Calculated properties

an extra F atom in amorphous Ru70Ta30, in one cell, at the highest saddle of the easiest endless path, with nearby atoms Ru 2.10, Ru 2.19, Ru 2.40, Ta 2.45, Ta 2.46, Ru 2.54 Å away by DFT-r2SCAN (remark: a learned potential made the glass) → imaginary local-mode frequency of F with the host fixed, lowest of three 173 1/cm, F vibrational frequency (host atoms fixed, middle of three modes) 250 1/cm, F vibrational frequency (frozen host, highest of three modes) 390 1/cm